Computed values

Si, C interstitial defect neighboring a substitutional Te impurity (Cᵢ–Te_Si), μ_tot(q = +1) = 1 μB, μ_tot(q = 0) = 0 μB by r2SCAN (remark: from an extrapolated curve; such barriers missed their lab check, and real ones can be far lower) → classical h⁺ capture barrier (CCD curve crossing, q_initial = 0) 0.25 eV
homogeneous gas-phase step Pt(2,4-pentanedionate)2 + NH₂ ⟶ Pt(CH₃C(O)CHC(CH₂)O)(2,4-pentanedionate) + NH₃, acac: acetylacetonate by ωB97M-V//ωB97X-D3(BJ) (remark: this method missed its lab check on transition metals' reaction enthalpies) → ΔrH(298 K) -51.7 kJ mol⁻¹, reaction Gibbs free energy (T = 100 °C, p = 1 bar) -54.2 kJ mol⁻¹, reaction Gibbs free energy (T = 200 °C, p = 1 bar) -55.2 kJ mol⁻¹, reaction Gibbs free energy (T = 300 °C, p = 1 bar) -56.3 kJ mol⁻¹, reaction Gibbs free energy (T = 400 °C, p = 1 bar) -57.5 kJ mol⁻¹
WF6 adsorbed on GaAs(100)-(2×2), ending in As dimers with one H each, coverage 0.78 per nm², intact by r2SCAN+rVV10 → Bader charge on the adsorbate (net, positive for electron loss) -0.48 e, change in vacuum level on adsorption 0.79 eV
α-cristobalite SiO₂(101) surface with 4.9 single silanol groups per nm², O atom (in H5O3Si2; bonded to 2 O) of the adsorbed product of the step O-SiH2(SiH3)* + O3 → O-SiH(SiH3)(OOOH)* (earlier: Si3H8 binds at O-H and loses SiH3 as SiH4), surface coverage 0.61 nm⁻² by r2SCAN ΔSCF on r2SCAN+rVV10 geometries (remark: its lab check passed, but had no case like this; the product may have lower forms) → initial-state term of ΔEB(O 1s) relative to the substrate line 3.10 eV
rearranged form of bare β-Si3N4(0001), one impact of a neutral 35 eV Ar atom, incident along the normal, aimed at a point 0.1 Å from the middle of the widest gap between the top atoms, on a line that passes 0.24 Å from N 1.7 Å below the top and 1.54 Å from Si 1.9 Å below the top, slab at 0 K, at the moment of the greatest force on the projectile by PBEsol on r2SCAN geometries (remark: not checked against measurements; one trajectory, not a mean) → potential energy V (zero for the slab at rest with the projectile far away) 11.80 eV
SiH₂I₂* → SiHI₂* + H* (MnP-type RhSi(011), b < a < c, Si-terminated, precovered with 12.6 Si nm⁻²), periodic surface cell of 1.58 square nanometres by RPBE//rev-vdW-DF2 (remark: the search may have missed a lower arrangement of the layer; the reactant is unbound in this method, so this means little) → energy barrier for the surface reaction from the adsorbed initial state 0.48 eV
Al₂O₃-covered, arsenic-terminated In₀.₅Ga₀.₅As(001), As dangling bond (backed by one As, one Ga and one In) with O in place of the As (charge -2; 1.6 Å into the In0.5Ga0.5As from the interface; nearest its centre are O at 0.0 Å, Ga at 1.8 Å and In at 2.0 Å) in a stack by PBEsol on HSE06 geometries (remark: atoms' shifts narrowly missed their lab check; one small model of the interface; the alloy is an ordered stand-in; includes a wider rearrangement of the stack) → defect-induced As 3d core-level binding-energy shift without final-state effects, for an individual atom 3.8 Å from the defect centre -0.46 eV, defect-induced As 3d core-level binding-energy shift without final-state effects, for an individual atom 4.0 Å from the defect centre -0.30 eV, defect-induced Al 2p core-level binding-energy shift without final-state effects, for an individual atom 4.1 Å from the defect centre -0.35 eV, defect-induced As 3d core-level binding-energy shift without final-state effects, for an individual atom 4.2 Å from the defect centre -1.02 eV, defect-induced As 3d core-level binding-energy shift without final-state effects, for an individual atom 4.3 Å from the defect centre -0.43 eV, defect-induced In 3d core-level binding-energy shift without final-state effects, for an individual atom 4.3 Å from the defect centre -0.38 eV
RuCp2 adsorbed on diamond(111), with one H on each top C atom, 1.14 intact molecules per nm² by r2SCAN+rVV10 → surface deformation energy 0.00 eV, E(adsorbate in adsorbed geometry) − E(relaxed free adsorbate) 0.00 eV, interaction energy (E_int) of the distorted fragments, adsorbate and surface -0.46 eV, non-local van der Waals contribution to the adsorption energy -0.41 eV
Re [P6₃/mmc, no. 194], substitutional Li impurity (Li_Re) by PBEsol on r2SCAN geometries (remark: not checked against measurements) → heat of solution of Li from bulk lithium 1.63 eV
N₂OSi₂, PKA on the Si sublattice, in sinoite (c < b < a), an atom bonded to 3 N and 1 O in a 200-atom cell at 0 K, recoiling along [-1 0.3 -0.33], 23° off-bond, 0.6 Å from the O atom 1.5 Å ahead, one 32.6 eV recoil event by PBEsol on r2SCAN geometries (remark: not checked against measurements) → trajectory's peak potential energy above that of the defect-free crystal 24.42 eV
H-capped Ge(100)-(2×1) dimer surface, one H per dimer atom, after Cl substitution of 1.6 H per square nanometre, reaction H(surface) + HCl(g) → Cl(surface) + H2(g), in-plane supercell area: 1.28 nm2 by RPBE//r2SCAN+rVV10 (remark: r2SCAN+rVV10 missed its lab check on metals) → mean differential reaction energy over the range from zero to this coverage -0.57 eV, incremental reaction energy, averaged from 0.8 per nm² up to this coverage -0.62 eV
amorphous In-Ga oxide (In:Ga = 1:2), In atom (neighbours O at 2.09, 2.12, 2.13, 2.26, 2.35 and 2.62 Å; nearest metal Ga at 3.10 Å; 5.3 Å from the defect) at an O vacancy (charge +1; the missing O was bonded to 1 In and 2 Ga; nearest metals Ga at 2.0 Å, In at 2.0 Å, Ga at 2.5 Å, Ga at 3.0 Å and Ga at 3.4 Å) by LAK on r2SCAN geometries (remark: a learned potential made the glass; this form is never the stable one in HSE06) → Ns↑ − Ns↓ in the atom's PAW sphere 0.003 electrons, p contribution to the atom's net spin in its projector augmented-wave (PAW) sphere 0.001 electrons, net spin of d character in the atom's projector augmented-wave sphere 0.000 electrons